1. WPdGe2 [P21]: DFT (LDA) electronic density of states near the Fermi level (within about 0.2 eV) 0.310 states/eV per atom
2. TaNb3N4 (tantalum niobium nitride) [C2/m], external pressure of 10 GPa: SCAN electronic density of states near the Fermi level (within about 0.2 eV) 0.355 states/eV per atom
3. Al-Cu compound AlCu [Pmmn]: DFT-PBE electronic density of states near the Fermi level (within about 0.2 eV) 0.255 states/eV per atom, average vF 8.457 10⁵ m/s
4. LiZrNbAg [Pmm2], +1% biaxial strain in the (100) plane: optB88-vdW electronic density of states near the Fermi level (within about 0.2 eV) 0.970 states/eV per atom
5. ZrSnTe4 (zirconium tin telluride) [P2/m], +3% [001] uniaxial strain: DFT (LDA) electronic density of states near the Fermi level (within about 0.2 eV) 0.491 states/eV per atom
6. Cu [Fm-3m]: DFT-PBEsol electronic density of states near the Fermi level (within about 0.2 eV) 0.310 states/eV per atom, average vF 10.68 10⁵ m/s
7. BrHg2P [R3m], under biaxial strain of +1.5% in the (0001) plane: DFT (LDA) electronic density of states near the Fermi level (within about 0.2 eV) 0.106 states/eV per atom, strain energy Es 4.277 meV/atom, direction-averaged in-plane stress σip (positive for tension) 1.639 GPa
8. Ni-Ga-Bi compound Ni2GaBi [Pmc2_1], +2.4% strain along [001], no Poisson relaxation: DFT (LDA) electronic density of states near the Fermi level (within about 0.2 eV) 0.372 states/eV per atom, strain energy Es 3.870 meV/atom, σ_uniaxial (tensile > 0) 3.168 GPa
9. BrSbTa, nanosheet, in the TaAsBr lattice: rVV10 electronic density of states near the Fermi level (within about 0.2 eV) 1.265 states/eV per atom
10. L12 AuPd3, (110) in-plane biaxial strain of +2%, no out-of-plane cell relaxation: DFT-PBE electronic density of states near the Fermi level (within about 0.2 eV) 1.355 states/eV per atom, strain energy Es 13.40 meV/atom, direction-averaged in-plane stress σip (positive for tension) 6.324 GPa
11. CaCuO2 (calcium copper oxide) [P4/mmm]: DFT-PBEsol electronic density of states near the Fermi level (within about 0.2 eV) 0.176 states/eV per atom, average vF 6.684 10⁵ m/s, VRH shear modulus G 71.76 GPa, VRH-averaged elastic modulus E 183.1 GPa, elastic constant C11 334.3 GPa, elastic constant C12 162.7 GPa
12. AsINb [P-6m2]: rev-vdW-DF2 (remark: doubtful) electronic density of states near the Fermi level (within about 0.2 eV) 0.479 states/eV per atom